Computed values

crystal	symmetry	method	γ (r2SCAN) [mJ/(mol K²)]
YCoGa3Ge	Cmcm	r2SCAN with the coupling to phonons	5.75